Computed values

r²SCAN+rVV10 predicts that CdSnBi2 [I-42d] has an imaginary dielectric function ε2 (interband only) at 0.5 eV of 9.2, an imaginary dielectric function ε2 (interband only) at 0.75 eV of 18, an imaginary dielectric function ε2 (interband only) at 1 eV of 27, an imaginary dielectric function ε2 (interband only) at 1.25 eV of 21, an imaginary dielectric function ε2 (interband only) at 1.5 eV of 15 and an imaginary dielectric function ε2 (interband only) at 2 eV of 12.
DFT (r2SCAN) predicts that Ta2IrSi2 [C2/m] has an imaginary dielectric function ε2 (interband only) at 0.5 eV of 51, an imaginary dielectric function ε2 (interband only) at 0.75 eV of 41, an imaginary dielectric function ε2 (interband only) at 1 eV of 36, an imaginary dielectric function ε2 (interband only) at 1.25 eV of 33, an imaginary dielectric function ε2 (interband only) at 1.5 eV of 28 and an imaginary dielectric function ε2 (interband only) at 2 eV of 23.
DFT (r2SCAN) predicts that Y4GeAs3 [Pm-3m] has an imaginary dielectric function ε2 (interband only) at 3 eV of 7.7 and an imaginary dielectric function ε2 (interband only) at 5 eV of 8.9.
DFT (r2SCAN) gives ordered Hf0.5Ti0.5As [R3m] an imaginary dielectric function ε2 (interband only) at 3 eV of 18 and an imaginary dielectric function ε2 (interband only) at 5 eV of 9.0.
DFT (r2SCAN) gives Zr4AlGe [P4/mcc] an imaginary dielectric function ε2 (interband only) at 3 eV of 11 and an imaginary dielectric function ε2 (interband only) at 5 eV of 8.9.
DFT (r2SCAN) predicts that Ca2NiRuSi2 [P-4m2] has an imaginary dielectric function ε2 (interband only) at 3 eV of 9.2 and an imaginary dielectric function ε2 (interband only) at 5 eV of 6.2.
DFT (r2SCAN) predicts that La2Mg3Ru2 [C2/m] has an imaginary dielectric function ε2 (interband only) at 3 eV of 15 and an imaginary dielectric function ε2 (interband only) at 5 eV of 5.2.
DFT (r2SCAN) predicts that ordered YRh2Ga1.5Al0.5 [P-4m2] has an imaginary dielectric function ε2 (interband only) at 3 eV of 9.8 and an imaginary dielectric function ε2 (interband only) at 5 eV of 5.7.
DFT (r2SCAN) gives Ca6Zn5Al [Cmmm] an imaginary dielectric function ε2 (interband only) at 0.5 eV of 71, an imaginary dielectric function ε2 (interband only) at 0.75 eV of 23, an imaginary dielectric function ε2 (interband only) at 1 eV of 11, an imaginary dielectric function ε2 (interband only) at 1.25 eV of 6.9, an imaginary dielectric function ε2 (interband only) at 1.5 eV of 5.4 and an imaginary dielectric function ε2 (interband only) at 2 eV of 11.
DFT (r2SCAN) gives HfSn2 [Cmcm] an imaginary dielectric function ε2 (interband only) at 0.5 eV of 62, an imaginary dielectric function ε2 (interband only) at 0.75 eV of 42, an imaginary dielectric function ε2 (interband only) at 1 eV of 34, an imaginary dielectric function ε2 (interband only) at 1.25 eV of 30, an imaginary dielectric function ε2 (interband only) at 1.5 eV of 30 and an imaginary dielectric function ε2 (interband only) at 2 eV of 26.
DFT (r2SCAN) gives Pd5Pt2Cu5 [C2/m] an imaginary dielectric function ε2 (interband only) at 3 eV of 11 and an imaginary dielectric function ε2 (interband only) at 5 eV of 5.6.
DFT (r2SCAN) predicts that Zr2Pd3Au3 [R32] has an imaginary dielectric function ε2 (interband only) at 3 eV of 15 and an imaginary dielectric function ε2 (interband only) at 5 eV of 12.
DFT (r2SCAN) predicts that PtSc6Se5 [C2/m] has an imaginary dielectric function ε2 (interband only) at 3 eV of 3.0 and an imaginary dielectric function ε2 (interband only) at 5 eV of 9.5.
r²SCAN+rVV10 predicts that Ba2LaS3 [C2/m] has an imaginary dielectric function ε2 (interband only) at 3 eV of 0.15 and an imaginary dielectric function ε2 (interband only) at 5 eV of 4.5.
DFT (r2SCAN) predicts that Sc3Sn5 [Fddd] has an imaginary dielectric function ε2 (interband only) at 0.5 eV of 69, an imaginary dielectric function ε2 (interband only) at 0.75 eV of 52, an imaginary dielectric function ε2 (interband only) at 1 eV of 46, an imaginary dielectric function ε2 (interband only) at 1.25 eV of 40, an imaginary dielectric function ε2 (interband only) at 1.5 eV of 32 and an imaginary dielectric function ε2 (interband only) at 2 eV of 22.
DFT (r2SCAN) gives Zr5GeBi3 [P63/mcm] an imaginary dielectric function ε2 (interband only) at 3 eV of 15 and an imaginary dielectric function ε2 (interband only) at 5 eV of 13.
DFT (r2SCAN) predicts that ZrRhSi [Pnma] has an imaginary dielectric function ε2 (interband only) at 0.5 eV of 30, an imaginary dielectric function ε2 (interband only) at 0.75 eV of 21, an imaginary dielectric function ε2 (interband only) at 1 eV of 24, an imaginary dielectric function ε2 (interband only) at 1.25 eV of 28, an imaginary dielectric function ε2 (interband only) at 1.5 eV of 27 and an imaginary dielectric function ε2 (interband only) at 2 eV of 22.
DFT (r2SCAN) gives NiRh4Zn5 [P4/mmm] an imaginary dielectric function ε2 (interband only) at 3 eV of 11 and an imaginary dielectric function ε2 (interband only) at 5 eV of 5.6.
DFT (r2SCAN) gives Sc2ZrZn2 [P4/mbm] an imaginary dielectric function ε2 (interband only) at 0.5 eV of 91, an imaginary dielectric function ε2 (interband only) at 0.75 eV of 52, an imaginary dielectric function ε2 (interband only) at 1 eV of 42, an imaginary dielectric function ε2 (interband only) at 1.25 eV of 31, an imaginary dielectric function ε2 (interband only) at 1.5 eV of 22 and an imaginary dielectric function ε2 (interband only) at 2 eV of 11.
DFT (r2SCAN) predicts that ordered Hf0.5Zr1.5SnC [P3m1] has an imaginary dielectric function ε2 (interband only) at 0.5 eV of 23, an imaginary dielectric function ε2 (interband only) at 0.75 eV of 28, an imaginary dielectric function ε2 (interband only) at 1 eV of 23, an imaginary dielectric function ε2 (interband only) at 1.25 eV of 18, an imaginary dielectric function ε2 (interband only) at 1.5 eV of 17 and an imaginary dielectric function ε2 (interband only) at 2 eV of 16.
DFT (r2SCAN) gives TiNb3Al2C2 [P3m1] an imaginary dielectric function ε2 (interband only) at 3 eV of 18 and an imaginary dielectric function ε2 (interband only) at 5 eV of 15.
DFT (r2SCAN) gives Fe2P [P-62m] an imaginary dielectric function ε2 (interband only) at 0.5 eV of 30, an imaginary dielectric function ε2 (interband only) at 0.75 eV of 31, an imaginary dielectric function ε2 (interband only) at 1 eV of 34, an imaginary dielectric function ε2 (interband only) at 1.25 eV of 39, an imaginary dielectric function ε2 (interband only) at 1.5 eV of 42 and an imaginary dielectric function ε2 (interband only) at 2 eV of 25.
DFT (r2SCAN) gives CaNiPd [Imma] an imaginary dielectric function ε2 (interband only) at 3 eV of 9.6 and an imaginary dielectric function ε2 (interband only) at 5 eV of 4.7.
DFT (r2SCAN) gives RbCoH3 [P63/mmc] an imaginary dielectric function ε2 (interband only) at 0.5 eV of 1.0, an imaginary dielectric function ε2 (interband only) at 0.75 eV of 0.24, an imaginary dielectric function ε2 (interband only) at 1 eV of 0.12, an imaginary dielectric function ε2 (interband only) at 1.25 eV of 0.16, an imaginary dielectric function ε2 (interband only) at 1.5 eV of 0.12 and an imaginary dielectric function ε2 (interband only) at 2 eV of 0.66.
DFT (r2SCAN) gives CaPd6Bi2 [P-3m1] an imaginary dielectric function ε2 (interband only) at 3 eV of 10 and an imaginary dielectric function ε2 (interband only) at 5 eV of 6.3.
DFT (r2SCAN) predicts that YVGe [P4/nmm] has an imaginary dielectric function ε2 (interband only) at 3 eV of 10 and an imaginary dielectric function ε2 (interband only) at 5 eV of 9.1.
DFT (r2SCAN) gives Ca2MgAu4Sn3 [P-4m2] an imaginary dielectric function ε2 (interband only) at 0.5 eV of 71, an imaginary dielectric function ε2 (interband only) at 0.75 eV of 35, an imaginary dielectric function ε2 (interband only) at 1 eV of 17, an imaginary dielectric function ε2 (interband only) at 1.25 eV of 16, an imaginary dielectric function ε2 (interband only) at 1.5 eV of 15 and an imaginary dielectric function ε2 (interband only) at 2 eV of 13.
DFT (r2SCAN) predicts that Pd4GaBi [Pmna] has an imaginary dielectric function ε2 (interband only) at 0.5 eV of 87, an imaginary dielectric function ε2 (interband only) at 0.75 eV of 72, an imaginary dielectric function ε2 (interband only) at 1 eV of 45, an imaginary dielectric function ε2 (interband only) at 1.25 eV of 30, an imaginary dielectric function ε2 (interband only) at 1.5 eV of 22 and an imaginary dielectric function ε2 (interband only) at 2 eV of 18.
DFT (r2SCAN) gives Y2AgAl [Fm-3m] an imaginary dielectric function ε2 (interband only) at 3 eV of 10 and an imaginary dielectric function ε2 (interband only) at 5 eV of 3.7.
DFT (r2SCAN) gives LaNiAgP2 [P4/nmm] an imaginary dielectric function ε2 (interband only) at 3 eV of 13 and an imaginary dielectric function ε2 (interband only) at 5 eV of 8.7.
DFT (r2SCAN) predicts that Ca2La3Ru [Immm] has an imaginary dielectric function ε2 (interband only) at 3 eV of 9.3 and an imaginary dielectric function ε2 (interband only) at 5 eV of 3.6.
DFT (r2SCAN) predicts that ordered YMg0.5Zn0.5 [P4/mmm] has an imaginary dielectric function ε2 (interband only) at 3 eV of 10 and an imaginary dielectric function ε2 (interband only) at 5 eV of 4.8.